Calculated properties

PET-MAD, on structures that it relaxed and DFT didn't run on Ba₄ZnO in Cmcm, (110) surface (remark: on (110), next to Ba) finished: NH₃ dissociation barrier starting from the gas-phase molecule, with energies and relaxed structures from a machine-learned interatomic potential = 0.32 eV, activation energy for NH₃* dissociation (ML potential energies and geometries) = 1.02 eV, ETS for NH₃ dissociation (relaxed and evaluated with an ML potential) = 0.32 eV